Computed values

- gaseous FNO, name: nitrosyl fluoride: ωB97M-V//ωB97X-D3(BJ) N 2p share of the extra electron's orbital in the much stretched anion 59 %, O 2p share of the extra electron's orbital in the much stretched anion 37 %, root-mean-square radius of the extra electron's orbital in the much stretched anion 1.1 Å